DFT (PBEsol) run on Pt3Pd3Ge2Si [P3, no. 143], neutral vacant Ge site (3-fold site), 27-atom cell finished: density of states within about 0.4 eV of the Fermi level = 0.369 states/eV per atom
DFT (PBEsol) run on (010) InGa3AsSb3 surface [Cm, no. 8], 5.5 Å film (remark: doubtful) finished: work function = 4.4 eV
PET-OMat-S (machine-learned potential) run on SrLaCuTe3 [P21/m], (010) surface, 6.6 Å film finished: surface energy = 0.5 J/m2
rMS-RPBEl run on (101) CaFe2Si2 surface [I4/mmm, no. 139], 10.8 Å film (remark: doubtful: it includes the strain energy of another functional's geometry) finished: surface energy = 1.4 J/m2
PET-OMAD-S (machine-learned potential) run on TaNb4Ge3 [I4/mcm, no. 140] finished: shear modulus (Hill average) = 89.57 GPa, Young's modulus (Hill average) = 229.8 GPa, elastic constant C11 = 337.3 GPa, elastic constant C12 = 122.1 GPa, elastic constant C13 = 96.27 GPa, elastic constant C33 = 292.1 GPa
r2SCAN meta-GGA run on Ta3Ge2 [P4/mbm, no. 127], neutral C interstitial, 30-atom cell, Ge-rich finished: formation energy = 0.7 eV
mTASK run on RhNiP [P4/nmm, no. 129], Cu incorporated on the Ni sublattice, 1 in 8 (remark: doubtful) finished: density of states within about 0.4 eV of the Fermi level = 0.206 states/eV per atom
DFT-LDA run on (100) Cu2SiS3 surface [Cmc21, no. 36], 16.2 Å film finished: electron affinity = 3.8 eV
HSE06 hybrid DFT run on (11-20) HfAuIn surface [P-6m2, no. 187], 9.3 Å film (remark: doubtful: it includes the strain energy of another functional's geometry) finished: surface energy = 1.3 J/m2
mBEEF run on (010) Tl2PdClBr3 surface [Amm2, no. 38], 20.2 Å film finished: electron affinity = 4.0 eV
DFT (PBEsol) run on SrPtIn, film, in (001) orientation,, about 14 Å thick (on the ordered crystal's own axes), with Ni for the outermost Pt finished: mean distance to the nearest neighbour = 2.732 Å, height between the outermost atoms = 12.57 Å, distance from a replaced site to the nearest atom of the rest of the film = 2.446 Å
DFT (PBEsol) run on AgAlSiTe4 [I-4, no. 82], neutral Te-on-Ag antisite defect, 35-atom cell finished: net spin moment of the cell = 0.999 μB, largest spin moment on one atom = 0.284 μB
DFT (PBEsol) run on BaSrRh2Co2Sn4 [Imma, no. 74] finished: volume = 21 Å³/atom
rev-vdW-DF2 run on 2H-tungsten disulfide [P63/mmc, no. 194], two-dimensional structure, 3 layers finished: hole mass (harmonic mean over directions) = 0.789 m_e
r2SCAN meta-GGA run on In3S4 [I41/amd, no. 141], Al incorporated on the In sublattice (4-fold site), 1 in 12 finished: lattice constant a = 7.665 Å, lattice constant c = 11.36 Å, mean distance from the doped site to its 4 nearest neighbours = 2.288 Å, change in volume per atom = -0.989 %
GAM run on (110) Hf2Au3 surface [I4/mmm, no. 139], 9.8 Å film finished: work function = 4.3 eV